Simulation summary

formula; symmetry; system; functional; lowest zone-centre optic mode frequency (negative when imaginary) [cm⁻¹]
cubic thallium hexachlorostannate; Fm-3m, no. 225; at 1 GPa; CHGNet 0.3.0 (machine-learned potential); -42.19
WSeTe; P63mc; -0.75% biaxial strain in the (0001) plane; PBE+D3(BJ); 27.95
trigonal lanthanum scandate; P3m1, no. 156; -; SevenNet-l3i5 (machine-learned potential); 118.1
orthorhombic Zr3CaBa2O9; Cmmm, no. 65; -; MACE-MPA-0 (machine-learned potential); -138.3
hexagonal MoWS2Se2; P-6m2, no. 187; +0.5% biaxial strain in the (0001) plane; PET-OMAD-S+D3(BJ) (machine-learned potential); 36.04
cubic Al4SbP3; P-43m, no. 215; -; MACE-MPA-0+D3(BJ) (machine-learned potential); 97.06
rhombohedral PtCdH6; R-3m, no. 166; -; PET-MAD-S 1.6+D3(BJ) (machine-learned potential); -99.83
trigonal ScGaCu2O4; P-3m1, no. 164; -; PBEsol; 42.97
WPt; P4/mmm; -1.5% uniaxial strain along [110]; optB88-vdW; 97.14
monoclinic Ti3WSi4; Pm, no. 6; -; MACE-MPA-0 (machine-learned potential); 108.9
trigonal HgCdSe2; P3m1, no. 156; +1.2% uniaxial strain along [1-100]; Stillinger-Weber (force field); 58.46
tetragonal Sn2BaCaO6; P4/mmm, no. 123; -; rigid-ion Morse (force field); -42.28
cubic PdCdLi2; Fm-3m, no. 225; on the lattice of Li2CdPb; PET-OMat-S (machine-learned potential); -28.81
monoclinic Cu2AgPt; P2/m, no. 10; -; EAM (force field); 64.72
ScLiCl4; -; sheet; SevenNet-l3i5 (machine-learned potential); 88.27
trigonal MnPt2Se3; P-3m1, no. 164; -; PET-OMat-S (machine-learned potential); 43.63